First-principles data

## titanium tungsten aluminum carbide (Ti2W2AlC3) (P-6m2), Cd dopant on an Al site (next to 6 Al and 6 W), with 25% cadmium
r2SCAN results
lattice constant a: 3.058 Å
lattice constant c: 23.86 Å
mean distance from the doped site to its 12 nearest neighbours: 3.050 Å
change in volume per atom: 1.344 %

## Ti-Cu compound TiCu2 (Cmcm)
r2SCAN results
density of states within about 0.4 eV of the Fermi level: 0.544 states/eV per atom

## Ca-Pt-Ga compound Ca2Pt2Ga (P-1), Li dopant on a Ga site, 1/6 substitution
PET-OMAD-S (machine-learned potential) results
substitution energy: 0.9 eV

## Cr-Al compound Cr3Al (Pm-3n), Sn dopant on an Al site, 1/8 substitution
SevenNet-0 (machine-learned potential) results
substitution energy: 1.3 eV